First-principles data

tetragonal W₅Mo₄Fe (space group P4/mmm, #123) by MS-PBEl (remark: doubtful: it includes the strain energy of another functional's geometry) -> ΔEf 0.03 eV per atom
cubic TaNiCo₄ (space group F4̄3m, #216) by MACE-MPA-0 (machine-learned potential) -> ΔEf -0.10 eV per atom
tetragonal CaTiN₂ (space group I4̄2d, #122) by HSE06 hybrid DFT -> calculated band gap 3.82 eV
tetragonal YSc₂Ga₂N₅ (space group I4/mmm, #139), lattice parameters set to YSc₂In₂N₅ values by DFT-LDA -> density of electronic states g(E) within roughly 0.2 eV on either side of the Fermi level 0.064 states/eV per atom
monoclinic Rh₂Ni₄In₇Sn (space group Pm, #6) by PET-OMat-S (machine-learned potential) (remark: without LO-TO splitting) -> highest Γ-point phonon frequency 209 1/cm
hexagonal phosphorus trifluoride (space group P6₃, #173), P = 2 GPa by DD-r2SCANH -> calculated band gap 10.38 eV
orthorhombic Fe₅BiSe₄ (space group Immm, #71) by r2SCAN meta-GGA (remark: not the ground state) -> net spin moment 1.75 μ_B/atom
tetragonal CrPt₂Al (space group P4/mmm, #123) by PET-OMat-S (machine-learned potential) -> mean atomic volume 14.8 Å³/atom